{"compound": "Si: the Si(001) surface with 1 C, 2 Ge and 1 H added, structure 307de5", "method": "PBEsol", "E − E_initial [eV]": -2.32}